Calculated properties

Calculations on monoclinic CsLiSnAs₂ (space group No. 12) with r2SCAN+rVV10 yield a nearest neighbours (Li–As) of 2.54 Å, a nearest neighbours (Sn–As) of 2.61 Å and a nearest neighbours (Cs–As) of 3.63 Å.
With DFT (r2SCAN), we obtain for triclinic C₈H₁₁N₃O₃S (space group No. 2) a r2SCAN gap without the coupling of 3.76 eV.
With r2SCAN + SOC, we obtain for tetragonal MgMn₃C (space group No. 99) a magnetic anisotropy constant of -1.18 MJ/m³ and a magnetic anisotropy energy of -0.16 meV per magnetic atom.
With DFT (r2SCAN), we obtain for monoclinic Sr₂AlH₇ (space group No. 15) an electron density of states mass of 1.7 m_e, an effective density of conduction states at 300 K of 5.6e+19 per cm³, a distance to the next conduction band of 0.25 eV, a hole mass of 1.6 m_e, a hole density of states mass of 2.4 m_e and an effective density of valence states at 300 K of 9.4e+19 per cm³.